Task: estimate the WC result for AlSn [P63/mmc].
Answer: lowest zone-centre optic mode frequency (negative when imaginary) 97.48 cm-1

Q: What does DFT (PBE) give for orthorhombic Sn2GePb5 [Pmm2]?
A: The lowest zone-centre optic mode frequency (negative when imaginary) is 12.40 cm-1.

Task: estimate the PET-OMat-S (machine-learned potential) result for TiCrN [P3m1].
Answer: lowest zone-centre optic mode frequency (negative when imaginary) 192.8 cm-1

Task: estimate the DFT (PBEsol) result for rock-salt SrO [Fm-3m] (+2% uniaxial strain along [001], other dimensions held).
Answer: lowest zone-centre optic mode frequency (negative when imaginary) 158.4 cm-1 and mean electronic dielectric constant ε∞ 3.877
When unstrained SrO (NaCl type, Fm-3m) is measured, the electronic permittivity is 3.31.